formula & system & theory & remark & permeation activation energy E$_{P}$ (maximum along the most favorable pathway through the glass, measured from the free gas) [eV] & diffusion energy barrier ΔE$_{diff}$ (top of the easiest pathway through the glass, with the lowest-energy site as zero) [eV] \\
\hline
amorphous SiO$_{2}$ structure of typical density obtained via bond-switching moves & one CO2 molecule, at one cell's bottleneck, in a ring of 7 Si and 7 O atoms, centred 2.04 Å from the nearest atom of the undisturbed glass, closest contact C to O 2.38 Å & rev-vdW-DF2 on r²SCAN+rVV10 geometries & not checked against measurements; the glass is a bond-switching model & 1.05 & 1.41 \\